First-principles data

- ScIn3S6 (space group No. 141): HSE calculated smallest valence-to-conduction band separation at the same k-point 1.88 eV, bandgap calculated with spin–orbit coupling (SOC) 1.80 eV, volumetric mass density 4.08 g cm⁻³, signed distance to the hull of all other phases (positive above) 20 meV atom⁻¹